A defect pair of a titanium-for-silicon substitution and a magnesium-for-silicon substitution in β-silicon nitride (charge -2, atom: Mg with 4 N at 1.94 to 1.95 Å, part of the defect) was studied in PBEsol ΔSCF on r²SCAN geometries (remark: such values missed their lab check, which had only other elements; the frozen core may make Mg's shifts 10 to 20% too large), where its core-level Mg 2p binding-energy shift (relative to Mg on Si's site at charge -2) equals 0.15 eV.
A defect pair of a magnesium-for-indium substitution and a beryllium-for-indium substitution in cubic indium phosphide (space group F$\bar{4}$3m) (charge 0, atom: Mg with 3 P at 2.45 to 2.48 Å, part of the defect) was studied in r²SCAN ΔSCF (remark: such values missed their lab check, which had only other elements; one k-point can split like atoms by about 0.3 eV; the frozen core may make Mg's shifts 10 to 20% too large), where its core-level Mg 2p binding-energy shift (relative to Mg on In's site at charge -1) equals 0.98 eV, its initial-state part of the Mg 2p shift (relative to Mg on In's site at charge -1) equals 0.96 eV and its final-state (screening) part of the Mg 2p shift (relative to Mg on In's site at charge -1) equals 0.02 eV.
A defect pair of a magnesium-for-scandium substitution and a fluorine-for-oxygen substitution in cubic scandium oxide (space group Ia$\bar{3}$) (charge 0, on the Sc site with 6 O at 2.12 Å, atom: Mg with 5 O at 2.04 to 2.11 Å and 1 F at 2.20 Å, part of the defect) was studied in r²SCAN ΔSCF (remark: such values missed their lab check, which had only other elements; the frozen core may make Mg's shifts 10 to 20% too large), where its core-level Mg 2p binding-energy shift (relative to Mg on Sc's site at charge -1) equals 0.44 eV, its initial-state part of the Mg 2p shift (relative to Mg on Sc's site at charge -1) equals 0.41 eV and its final-state (screening) part of the Mg 2p shift (relative to Mg on Sc's site at charge -1) equals 0.03 eV.